First-principles data

PET-MAD, harmonic, on a structure that the potential relaxed and DFT didn't predicts that Pt5Y (#191) (element: Y) has a lowest optical phonon at Γ (negative if imaginary) by a learned potential of -42 cm⁻¹, a highest phonon at Γ without the LO shift by a learned potential of 248 cm⁻¹, a lowest phonon among the waves that double the cell (negative if imaginary) by a learned potential of -37 cm⁻¹, a most imaginary phonon (negative, or 0 if there is none) by a learned potential of -42 cm⁻¹ and a top of the phonon spectrum by a learned potential of 261 cm⁻¹.

PET-MAD, harmonic, on a structure that the potential relaxed and DFT didn't gives W2RbCsO6F2 (#1) a lowest optical phonon at Γ (negative if imaginary) by a learned potential of 49 cm⁻¹, a highest phonon at Γ without the LO shift by a learned potential of 924 cm⁻¹, a lowest phonon among the waves that double the cell (negative if imaginary) by a learned potential of -27 cm⁻¹, a most imaginary phonon (negative, or 0 if there is none) by a learned potential of -27 cm⁻¹ and a top of the phonon spectrum by a learned potential of 977 cm⁻¹.

a learned potential, harmonic, on a structure that the potential relaxed and DFT didn't gives rubidium dibromoiodide (#12) a lowest optical phonon at Γ (negative if imaginary) by a learned potential of 52 cm⁻¹, a highest phonon at Γ without the LO shift by a learned potential of 176 cm⁻¹, a lowest phonon among the waves that double the cell (negative if imaginary) by a learned potential of 17 cm⁻¹, a most imaginary phonon (negative, or 0 if there is none) by a learned potential of 0 cm⁻¹, a top of the phonon spectrum by a learned potential of 233 cm⁻¹ and a mean phonon frequency by a learned potential of 81 cm⁻¹.

a learned potential, harmonic, on a structure that the potential relaxed and DFT didn't predicts that sodium magnesium fluoride (#127) (element: Na) has a lowest optical phonon at Γ (negative if imaginary) by a learned potential of 43 cm⁻¹, a highest phonon at Γ without the LO shift by a learned potential of 558 cm⁻¹, a lowest phonon among the waves that double the cell (negative if imaginary) by a learned potential of -106 cm⁻¹, a most imaginary phonon (negative, or 0 if there is none) by a learned potential of -106 cm⁻¹ and a top of the phonon spectrum by a learned potential of 649 cm⁻¹.